| Crystal | Symmetry | System | Functional | Remark | Result | experiment |
|---|---|---|---|---|---|---|
| TiO2 | - | (110) film, about 8 Å thick | PBE | - | computed smallest direct gap 2.557 eV | - |
| WSSe | Cm | sheet, 1 layer | LDA | - | mean electron effective mass 0.27 electron masses | - |
| GeSb2Te4 | - | neutral Te-on-Ge antisite in a sheet, 28-atom cell, from the pure elements | r2SCAN | doubtful: it includes the strain energy of another functional's geometry | formation energy 0.78 eV | - |
| SnBiSbTe4 | R3m | sheet, 2 layers | rev-vdW-DF2 | doubtful | ionization potential 5.03 eV | - |
| AgAs₂(001) surface | #58 | 6.8 Å film | PBEsol | - | work function 4.14 eV | - |
| rock-salt LaAs | Fm-3m | - | PBE+D3(BJ) | - | formation energy -1.58 eV per atom | formation enthalpy -73 kcal/mol (NaCl structure) |
| SiGeN2O | P21 | - | HSE06@PBE | - | computed band gap 5.01 eV | - |
| gamma-brass Cd₈Au₅ | - | neutral v_Cd center (11-fold site), 26-atom cell | r2SCAN | - | mean outward shift of the defect site's first shell of neighbours -0.148 Å; largest shift of a host atom 0.512 Å | - |
| EuTe | Fm-3m | (001) surface, 15.9 Å film | PBEsol | - | mean distance to the nearest neighbour 3.155 Å; distance between the film's outermost nuclei 12.95 Å; shortest distance between two atoms 3.108 Å | - |
| rock-salt scandium arsenide | #225 | - | PBEsol | - | density of states within about 0.4 eV of the Fermi level 0.148 states/eV per atom | - |
| cadmium chloride | #115 | - | mBJ | - | computed widest gap near the Fermi level 5.005 eV; computed gap between filled and empty levels 5.005 eV | CdCl2 (phase not stated): band gap 6.7 eV (35 K, approximate, onset of interband transition above exciton peak, reflectance) |
| Sn₃HfO₈ | #12 | neutral v_Sn center (site 1 of 2), 36-atom cell | PBE | - | net spin moment of the cell 3.95 μB; largest spin moment on one atom 0.480 μB | - |
| rock-salt magnesium selenide(110) surface | - | 5.8 Å film | PBEsol+D3 | - | surface energy 1.19 J/m² | - |
| fcc gold(001) surface | - | 16.3 Å film | revPBE | - | work function 4.91 eV | work function 5.47 eV (fcc, single crystal, (001) face) |
| rock-salt ZrN | Fm-3m | (001) surface, 4.6 Å film | PBEsol | - | density of states within about 0.2 eV of the Fermi level 0.451 states/eV per atom | - |
| CoIrSi₂(001) surface | #4 | 9.2 Å film | LDA | doubtful: it includes the strain energy of another functional's geometry | surface energy 2.12 J/m² | - |